DFT results

crystal  symmetry  method  result
Cd4CoCu3  P4/mmm  HSEsol  calculated band gap Eg 0.00 eV
WSiO4  I41md  LDA  calculated band gap Eg 0.33 eV
Lu  P63/mmc  r²SCAN  average DOS within approximately ±0.4 eV of the Fermi level 1.462 states/eV per atom
Co4Fe  R-3m  PBEsol  average DOS within approximately ±0.4 eV of the Fermi level 1.187 states/eV per atom; spin polarization near the Fermi level -44.99 %; largest on-site spin moment 2.355 μ_B